First-principles data

BiN2F5 (Immm), +2.4% shear strain between [010] and [100] by rVV10 → strain energy 0.228 meV/atom, tangential stress 0.176 GPa
wurtzite CdSe (No. 186), uniaxial [11$\bar{2}$0] strain of -1.5% by DFT-PBEsol (remark: without LO-TO splitting) → highest-frequency Γ mode without LO–TO splitting 185 cm^-1
Ir$_{3}$WO$_{8}$ (No. 71) by optB86b-vdW → density of states within about 0.4 eV of the Fermi energy 0.445 states/eV per atom, maximum spin magnetic moment on a single atom 0.000 μB
PbLaAgSeTe$_{2}$ (No. 63) by DFT-r2SCAN → m$_{h}$* (harmonic average over directions) 0.597 m₀
V$_{2}$WTi$_{2}$ (No. 166) by SevenNet-l3i5 (machine-learned potential) → lowest zone-centre optic mode frequency (negative when imaginary) 101.0 cm^-1
TiNi$_{2}$ (No. 63), uniaxial [010] strain of +1% by SevenNet-0 (machine-learned potential) → lowest zone-centre optic mode frequency (negative when imaginary) 122.6 cm^-1
stannite Cu$_{2}$HgGeS$_{4}$, uniaxial [110] strain of -2.25% by PBE0 → theoretical lowest direct bandgap 1.918 eV, strain energy 2.908 meV/atom, σ (uniaxial, tension positive) -2.040 GPa [experiment: unstrained Cu2HgGeS4 (high-temperature orthorhombic, Pmn21): band gap 1.6 eV]
GaAl$_{2}$N$_{3}$ (No. 119) by PBEsol on HSE06 bands+SOC → μ$_{h}$ in the basal plane at 300 K 53.67 cm²/(V s), μ$_{h}$ along c at 300 K 40.22 cm²/(V s), hole mobility parallel to the applied stress at 300 K 40.22 cm²/(V s), μ$_{p}$ (⊥ stress, avg., 300 K) 53.67 cm²/(V s)
W6IrNi (Pm-3) by OFR2 → mean atomic volume 15.0 Å³/atom
Te$_{4}$Sb$_{3}$AsCl$_{4}$ (No. 8) by DFT (LDA) → theoretical lowest direct bandgap 0.582 eV
InAlPSb (No. 160), uniaxial [1$\bar{1}$00] strain of +1.2% by DFT-PBEsol → strain energy 0.620 meV/atom, σ (uniaxial, tension positive) 0.764 GPa
K$_{2}$Li$_{2}$MgZnTe$_{4}$ (No. 8) by DFT-r2SCAN → orientationally averaged electronic relative permittivity ε$_{r}$,∞ 4.882, long-wavelength refractive index n$_{∞}$ averaged over polarisation directions 2.209
CaCu2Se2 (C2/m) by DD-RSH-CAM → theoretical band-gap energy 2.34 eV
ordered Sc$_{0.5}$In$_{0.5}$N (No. 129) by RPA@r2SCAN → formation energy -0.97 eV per atom
BaCaMgTe$_{3}$ (No. 63), -3% (100) biaxial strain by DFT-r2SCAN → strain energy 9.579 meV/atom, avg. in-plane stress (+ = tension) -1.534 GPa
PdAu (No. 51) by DFT-r2SCAN → cell length a 4.714 Å, b-axis lattice constant 2.847 Å, length of lattice vector c 4.852 Å, mass density 15.47 g cm⁻³, mean nearest-neighbour distance 2.799 Å
TiCuAl$_{4}$ (No. 123) by DFT-r2SCAN → resistivity ρ at 300 K 19.7 μΩ-cm
CdGaSbTe (R3m), +0.75% biaxial strain in the (0001) plane by optB88-vdW → strain energy 0.945 meV/atom, avg. in-plane stress (+ = tension) 0.542 GPa
LaOs$_{2}$Si$_{2}$ (No. 139) by DFT-PBEsol → mean atomic volume 17.5 Å³/atom
Ti6MoAlC4 (P-6m2) by HISS → density of states within about 0.4 eV of the Fermi energy 0.342 states/eV per atom
PtPdTe$_{3}$S (No. 8) by SCAN+rVV10 → theoretical band-gap energy 0.00 eV
In$_{3}$AlN$_{3}$P (No. 156) by SevenNet-0 (machine-learned potential) → formation energy -0.12 eV per atom
Cd3SSeTe (Imm2) by DFT-HSE06 → theoretical lowest direct bandgap 1.401 eV
BaCd$_{2}$O$_{3}$ (No. 164) by DFT-PBEsol (remark: doubtful) → ε$_{s}$ 24.6